First-principles data

Pt₃NiAl₄ in R3, no. 146, v(Ni)× defect, 32-atom cell, from the pure elements
functional: PBEsol
defect formation energy: 1.24 eV

V₁₃Ni₃ in P4/mmm, no. 123, Va(Ni)× defect (site 1 of 3), 32-atom cell, Ni-rich
functional: PET-OMat-S (machine-learned potential)
defect formation energy: 2.59 eV

SrBiTe₂F, Bi(Sr)× defect in a sheet, 20-atom cell, from the pure elements
functional: PBEsol
remark: doubtful: the k-mesh, or the interpolation on it, may be too coarse
defect formation energy: 4.92 eV

BiSbTe₂ in P3m1, no. 156, v(Bi)× defect (site 2 of 3), 36-atom cell, from the pure elements
functional: SevenNet-l3i5+D3(BJ) (machine-learned potential)
defect formation energy: 1.13 eV

AlGa2As3 in I-4m2, neutral Al-on-Ga antisite, 54-atom cell, from the pure elements
functional: RPBE
remark: doubtful: it includes the strain energy of another functional's geometry
defect formation energy: -0.29 eV

Ga₅AlSb₆ in P3m1, no. 156, v(Sb)× defect (site 1 of 6), 36-atom cell, from the pure elements
functional: PBE+D4
remark: doubtful: it includes the strain energy of another functional's geometry
defect formation energy: 3.02 eV

TiNbRu₄Al₂ in R3̄m, no. 166, Ru(Nb)× defect, 32-atom cell, from the pure elements
functional: PBE
defect formation energy: 2.15 eV

alpha-Ge, Geᵢ× defect, 32-atom cell, from the pure elements
functional: PBE
defect formation energy: 3.33 eV

CuAl₂ in Cmmm, no. 65, v(Cu)× defect, 36-atom cell, Cu-rich
functional: PBEsol
defect formation energy: 0.82 eV

Al₂PAs in P3m1, no. 156, As(Al)× defect (next to 1 As and 3 P), 32-atom cell, from the pure elements
functional: PBEsol+D3(BJ)
defect formation energy: 2.32 eV

MgCdF₄ in Cmmm, no. 65, v(Cd)× defect, under +1.5% of biaxial strain in the (010) plane ({110} on the underlying tetragonal axes), 24-atom cell, from the pure elements
functional: SevenNet-0 (machine-learned potential)
defect formation energy: 7.46 eV

GeSc₄Te₇ in P3̄m1, no. 164, v(Te)× defect (site 3 of 4), 36-atom cell, from the pure elements
functional: PBE
remark: doubtful
defect formation energy: 3.05 eV

Sc₂InN₃ in P3̄m1, no. 164, v(N)× defect (site 4 of 4), 36-atom cell, from the pure elements
functional: LDA
remark: doubtful: it includes the strain energy of another functional's geometry
defect formation energy: 1.76 eV

Sn₂GeSi in R3m, no. 160, v(Sn)× defect (next to 1 Si and 3 Sn), 28-atom cell, from the pure elements
functional: PBEsol
remark: doubtful: it includes the strain energy of another functional's geometry
defect formation energy: 0.81 eV

NbS₂ in P6₃/mmc, no. 194, v(S)× defect, 24-atom cell, S-rich
functional: PET-MAD-S 1.6 (machine-learned potential)
remark: doubtful: it includes the strain energy of another functional's geometry
defect formation energy: 2.64 eV

cuprite Cu₂O, v(O)× defect, 24-atom cell, O-rich
functional: PBE
remark: doubtful: it includes the strain energy of another functional's geometry
defect formation energy: 0.96 eV